crystal, symmetry, system, theory, remark, conduction-band effective mass [m_0]
MoSSe, P63mc, "sheet, 3 layers", r2SCAN+rVV10, doubtful, 0.67